SrHN (#63), (110)-oriented surface, 12.0 Å film / SCAN (remark: doubtful: it includes the strain energy of another functional's geometry) / γ_surf: 0.57 J/m2
AlInS2 (#12), (110)-oriented surface, 10.1 Å film / SevenNet-0 (machine-learned potential) / γ_surf: 0.39 J/m2
PdCo5 (#123), (110)-oriented surface, 5.4 Å film / DFT (r2SCAN) (remark: doubtful: it includes the strain energy of another functional's geometry) / γ_surf: 2.16 J/m2
V2TaN (#12), (010)-oriented surface, 8.7 Å film / DFT-PBEsol / γ_surf: 2.55 J/m2
V2Ta3C5 (#139), (110)-oriented surface, 8.7 Å film / r2SCAN+SOC (remark: doubtful: it includes the strain energy of another functional's geometry) / γ_surf: 1.49 J/m2
ZrLaSi (#129), (100)-oriented surface, 8.5 Å film / AM05 (remark: doubtful: it includes the strain energy of another functional's geometry) / γ_surf: 1.36 J/m2
CoCuCsS2 (#119), (100)-oriented surface, 5.7 Å film / MACE-MPA-0 (machine-learned potential) / γ_surf: 0.33 J/m2
HfZrCu3 (Cmcm), (001) surface, 8.4 Å film / hybrid DFT (HSE06) (remark: doubtful: it includes the strain energy of another functional's geometry) / γ_surf: 1.83 J/m2
PdCu4Zn5 (P4/mmm), (110) surface, 6.3 Å film / hybrid DFT (HSE06) (remark: doubtful: it includes the strain energy of another functional's geometry) / γ_surf: 1.16 J/m2
SnMnCs2Te4 (#70), (001)-oriented surface, 12.7 Å film / DFT-PBEsol / γ_surf: 0.11 J/m2
ScSi (Pnma), (001) surface, 5.3 Å film / DFT (LDA) (remark: doubtful: it includes the strain energy of another functional's geometry) / γ_surf: 1.97 J/m2
CoFe4 (#69), (010)-oriented surface, 4.0 Å film / DFT (r2SCAN) / γ_surf: 2.54 J/m2
Ga2Ta4N (#55), (100)-oriented surface, 10.8 Å film / SevenNet-l3i5 (machine-learned potential) / γ_surf: 2.27 J/m2
MoTa2HfC4 (#12), (010)-oriented surface, 6.3 Å film / HSE12+SOC (remark: doubtful: it includes the strain energy of another functional's geometry) / γ_surf: 3.42 J/m2
Tl3AgTe2 (#14), (010)-oriented surface, 11.1 Å film / DFT-PBEsol / γ_surf: 0.35 J/m2
Ru2HoSi2 (#139), (100)-oriented surface, 4.1 Å film / DFT (r2SCAN) / γ_surf: 2.32 J/m2
GaSr2SbP (#11), (100)-oriented surface, 7.0 Å film / hybrid DFT (HSE06) (remark: doubtful: it includes the strain energy of another functional's geometry) / γ_surf: 0.31 J/m2
Ni4PdCo2 (#166), (11-20)-oriented surface, 6.3 Å film / MACE-MPA-0 (machine-learned potential) / γ_surf: 2.28 J/m2
ZnMg2O3 (#65), (010)-oriented surface, 12.7 Å film / MACE-MPA-0 (machine-learned potential) / γ_surf: 0.65 J/m2
MoNb (#227), (311)-oriented surface, 7.7 Å film / hybrid DFT (HSE06) (remark: doubtful: it includes the strain energy of another functional's geometry) / γ_surf: 3.18 J/m2
Cd4S3Se (#31), (010)-oriented surface, 14.4 Å film / MACE-MPA-0 (machine-learned potential) / γ_surf: 0.27 J/m2
Y2Te3 (Fddd), (001) surface, 6.4 Å film / vdW-DF3-opt2 (remark: doubtful: it includes the strain energy of another functional's geometry) / γ_surf: 0.54 J/m2
Cu2NiBa (#160), (11-20)-oriented surface, 4.2 Å film / DFT (r2SCAN) / γ_surf: 0.98 J/m2
RuCoSrGe2 (#119), (100)-oriented surface, 8.2 Å film / r2SCAN+rVV10 / γ_surf: 1.74 J/m2